crystal; system; functional; remark; molecular ΔE_ads (negative for binding) [eV]
amorphous Si3N4 film surface with NH2 and NH site densities of 4.3 and 4.3 nm⁻², respectively; (1,3-cyclohexadiene)(p-cymene)ruthenium adsorbed, supercell area of 1.16 nm²; ωB97M-V//r2SCAN+rVV10; "not checked against measurements; one patch of a glass that a learned potential made; the slab has a lower form"; -1.18
Cu(100), with half a layer of Cl in fourfold hollows (c(2×2)); butanethiol adsorbed, supercell area of 1.01 nm²; optB88-vdW//r2SCAN+rVV10; not checked against measurements; -0.54
bare W(110); "tetrakis(dimethylamido)hafnium adsorbed on a full inhibitor layer of thiophene (bound by thiophene → C4H4S*; 2.7 per nm²), 1.48 nm² cell"; optB88-vdW//r2SCAN+rVV10; not checked against measurements; -1.14
Cu2O(100) model of the Cu native oxide, with 5.6 bridging OH sites per nm²; "HfCl4 adsorbed on a full inhibitor layer of acetic acid (bound by AcOH + OH* → C2H3O2* + H2O; 5.6 per nm²), less one molecule per cell,, supercell area of 1.43 nm²"; optB88-vdW//r2SCAN+rVV10; "not checked against measurements; includes a rearrangement of the surface"; -1.61
bare TiN(100) surface; "MoF6 adsorbed on a full inhibitor layer of butylphosphonic acid (bound by BuPO3H2 → PC4H10O3* + ½ H2; 5.6 per nm²), less one molecule per cell,, supercell area of 1.78 nm²"; optB88-vdW//r2SCAN+rVV10; "not checked against measurements; it binds more strongly between the inhibitors; the adsorbed precursor is ionized, so this holds only at about one per cell"; -1.55
methylated amorphous SiO2 (a model of SiOCH), with 2.8 Si-CH3 and 1.4 OH per nm²; "pentakis(dimethylamido)tantalum adsorbed on a full inhibitor layer of bis(dimethylamino)dimethylsilane (bound by SiMe2(NMe2)2 + H* → SiC4H12N* + C2H7N; 0.7 per nm²), 1.45 nm² cell"; optB88-vdW//r2SCAN+rVV10; "not checked against measurements; one patch of a glass that a learned potential made; the slab may have a lower form"; -1.04
OH-terminated amorphous HfO2 (6.7 OH nm⁻²); trimethylamine adsorbed, supercell area of 1.19 nm²; optB88-vdW//r2SCAN+rVV10; "not checked against measurements; one patch of a glass that a learned potential made"; -1.19
clean Ru(0001); "tricarbonyl(trimethylenemethane)ruthenium adsorbed on a full inhibitor layer of trimethylamine (bound by NMe3 → C3H8N* + ½ H2; 3.2 per nm²), less one molecule per cell,, supercell area of 1.57 nm²"; rev-vdW-DF2//r2SCAN+rVV10; "not checked against measurements; it binds more strongly between the inhibitors"; -0.66
amorphous WO3 with 4.1 OH per nm² (a model of tungsten's native oxide); "tricarbonyl(trimethylenemethane)ruthenium adsorbed on a full inhibitor layer of butylphosphonic acid (bound by BuPO3H2 + OH* → PC4H10O3* + H2O; 1.4 per nm²), 1.46 nm² cell"; rev-vdW-DF2//r2SCAN+rVV10; "not checked against measurements; one patch of a glass that a learned potential made"; -0.63
clean Mo(110); MoO2Br2 adsorbed, supercell area of 1.12 nm²; rev-vdW-DF2//r2SCAN+rVV10; "this method missed its lab check on desorption; the adsorbed molecule has a nearly broken bond"; -5.09
amorphous Al2O3 with 7.2 OH per nm²; "MoOF4 adsorbed on a full inhibitor layer of acetic acid (bound by AcOH + OH* → C2H3O2* + H2O; 5.4 per nm²), less one molecule per cell,, 1.11 nm² cell"; r2SCAN+rVV10; "not checked against measurements; a better pose may have been missed; includes a rearrangement of the surface; one patch of a glass that a learned potential made; the reference layer relaxed to a lower form; the slab has a lower form"; -1.04